We ran DFT-HSE06 on the HfTiCrN₃(11-20) surface in No. 156 (d_slab = 6.1 Å) (remark: not the ground state; doubtful: the cells may be in different spin or electronic states, so their differences needn't come from the stated change) and found that its work function is 3.03 eV.
We ran r2SCAN+rVV10+SOC on the (001) surface of Ru5AuGa6 in Immm (12.7 Å film) and found that its work function is 4.86 eV.